When a Ni_{Cu} center in monoclinic Cu2In2Sb [C2/m] (1 out of 12) is calculated with DFT-HSE06, the density of states N(E) averaged over approximately EF ± 0.4 eV is 0.304 states/eV per atom.

When a V_{W}^{0} center (site 3 of 3) in rhombohedral TaW7 [R-3m] (calculated in a cell of 32 atoms) is calculated with r2SCAN+SOC, the density of states N(E) averaged over approximately EF ± 0.4 eV is 0.418 states/eV per atom.

We ran PET-OMat-S (machine-learned potential) on the (11-20) surface of ScAl2 [P6/mmm] (11.1 Å film) and found that its surface formation energy is 1.19 J m-2.

We ran SevenNet-0 (machine-learned potential) on an O_{i}^{0} center in monoclinic La4SSeTe2 [P2/m] (relative to the pure elements, supercell of 32 atoms) and found that its formation energy is -4.63 eV.

We ran DFT-PBEsol on ZrFe2Al [Immm] and found that its net magnetization is 0.21 Bohr magnetons per atom.

When a Te_{Br} center (5-fold site) in tetragonal Br5ClHfRb2 [I4mm] (1 out of 20) is calculated with DFT-PBEsol (remark: doubtful: the cell's symmetry or starting geometry may have kept it from a lower structure), the calculated largest spacing between adjacent energy levels near the Fermi level is 1.633 eV and the calculated E_LUMO − E_HOMO is 0.408 eV.

We ran DFT-HSE06 on a P_{N} center (site 1 of 4) in monoclinic Al2B5N7 [C2] (doped with 14.3% phosphorus) and found that its unit-cell parameter a is 8.883 angstrom, its b is 3.985 angstrom, its length of lattice vector c is 6.205 angstrom, its average nearest-neighbor distance at the 4-coordinate dopant site is 1.887 angstrom and its volumetric strain based on volume per atom is 11.09 %.

When a Zn_{Ni} center in D011 Al3Ni (1 out of 8) is calculated with DFT-r2SCAN, the substitutional energy is 2.13 eV.

We ran SevenNet-0 (machine-learned potential) on orthorhombic ordered Mg0.5Zn0.5S [Pnma] and found that its formation energy per atom is -1.05 eV atom⁻¹.

When the rhombohedral Ni3Sn2Zr2 (11-20) surface [R3m] (t_film = 8.7 Å) is calculated with DFT-HSE06 (remark: doubtful: it includes the strain energy of another functional's geometry), the surface formation energy is 1.82 J m-2.

We ran vdW-DF-cx on orthorhombic As4CuPdSr2 [Amm2] and found that its calculated band gap Eg is 0.00 eV.

We ran DFT-r2SCAN on MgNiSi [P4/nmm] and found that its unit-cell parameter a is 3.868 angstrom, its length of lattice vector c is 5.976 angstrom, its density is 4.127 g/cc, its average nearest-neighbor distance is 2.455 angstrom and its shortest interatomic distance d_min is 2.310 angstrom.

We ran DFT-HSE06 on the orthorhombic AsBiSr3 (100) surface [Pmmn] (t_film = 7.2 Å) and found that its average nearest-neighbor distance is 3.158 angstrom, its z_max − z_min of the slab's atomic positions is 6.564 angstrom and its shortest interatomic distance d_min is 3.049 angstrom.

We ran DFT-HSE06 on orthorhombic Ba4Ga3Ge [Pmm2] and found that its density of states N(E) averaged over approximately EF ± 0.4 eV is 0.700 states/eV per atom.

We ran PET-MAD-S 1.6 (machine-learned potential) on Ge substituting for As in Sr5As3 [P63/mcm] (1 in 12) and found that its substitutional energy is 1.43 eV.

When the (100) surface of HfNiSi3 [Cmmm] (5.8 Å film) is calculated with vdW-DF2, the density of states N(E) averaged over approximately EF ± 0.2 eV is 0.519 states/eV per atom.

When the hexagonal BeNaP (11-20) surface [P63/mmc] (t_film = 9.2 Å) is calculated with SOGGA, the ionization potential (IP) is 4.68 eV.

When a Se_{Sn}^{0} center in trigonal Pb2SeSnTe2 [P3m1] (calculated in a cell of 24 atoms) is calculated with DFT-HSE06, the calculated E_LUMO − E_HOMO is 0.171 eV, the total spin moment per cell is 2 Bohr magnetons and the largest on-site spin moment is 0.641 Bohr magnetons.

We ran DFT-r2SCAN on hexagonal Fr2RbSb [P63/mmc] (remark: doubtful: the gap is so narrow that the bands may be crossed or inverted) and found that its calculated band gap Eg is 0.14 eV.

When the monoclinic BiMoTi4 (100) surface [C2/m] (t_film = 14.3 Å) is calculated with DFT-r2SCAN, the density of states N(E) averaged over approximately EF ± 0.2 eV is 0.976 states/eV per atom.

When the cubic SrTl3 (111) surface [Pm-3m] (t_film = 14.1 Å) is calculated with DFT-r2SCAN, the surface formation energy is 0.42 J m-2.

We ran DFT-r2SCAN on the rhombohedral Al4Cu3 (11-20) surface [R-3m] (t_film = 7.0 Å) and found that its surface formation energy is 1.22 J m-2.

When monoclinic Al2GaInO6 [C2/c] is calculated with DFT-HSE06, the calculated minimum direct band gap is 3.560 eV.

We ran DFT-HSE06 on trigonal CoCu2Ni3 [P3m1] (remark: doubtful: the cells may be in different spin or electronic states, so their differences needn't come from the stated change) and found that its net magnetization is 0.79 Bohr magnetons per atom.

When a neutral As vacancy (next to 4 Nb and 2 Ta) in TaNb7As3P5 [C2] (32-atom cell, from the pure elements) is calculated with DFT (LDA) (remark: doubtful: it includes the strain energy of another functional's geometry), the formation energy is 4.29 eV.

When the tetragonal IrLaP2Ru (100) surface [P4/nmm] (t_film = 6.3 Å) is calculated with DFT-r2SCAN, the work function is 3.77 eV.

When tetragonal NiPb3Sr [I4mm] is calculated with DFT-PBEsol, the density of states N(E) averaged over approximately EF ± 0.4 eV is 0.419 states/eV per atom.

When CuGeAsSe [R3m] is calculated with DFT-HSE06, the calculated band gap Eg is 0.00 eV.

When a Co_{Gd}^{0} center in tetragonal Co2GdSi2 [I4/mmm] (calculated in a cell of 40 atoms) is calculated with DFT-PBEsol, the density of states N(E) averaged over approximately EF ± 0.4 eV is 0.618 states/eV per atom, the spin polarization around the Fermi energy is 4.70 %, the total spin moment per cell is 7.223 Bohr magnetons and the largest on-site spin moment is 7.024 Bohr magnetons.

When a Ge_{P} center (site 2 of 2) in monoclinic Al2Ga3P3Sb2 [Cm] (1 out of 9) is calculated with DFT-HSE06, the calculated largest spacing between adjacent energy levels near the Fermi level is 0.835 eV and the calculated E_LUMO − E_HOMO is 0.000 eV.

When an Al_{Si} center (site 7 of 8) in monoclinic CoNi6RuSi8 [Pm] (1 out of 16) is calculated with DFT-r2SCAN, the density of states N(E) averaged over approximately EF ± 0.4 eV is 0.262 states/eV per atom.

When tetragonal Co4Hf5Pd [P4/mmm] is calculated with DFT-r2SCAN, the unit-cell parameter a is 3.179 angstrom, the length of lattice vector c is 16.21 angstrom, the density is 12.51 g/cc, the average nearest-neighbor distance is 2.756 angstrom and the shortest interatomic distance d_min is 2.739 angstrom.